First-principles data

HSE06 predicts that Li2GaAlTe4 (space group I-4) has a theoretical energy gap of 2.49 eV.
HSEsol gives LiScP2Se6 (space group P-31c) a theoretical energy gap of 2.63 eV.